Zn2AlO2N (space group Cmc21) by DFT (r2SCAN) => isochoric specific heat at 298 K 0.537 J/(g K)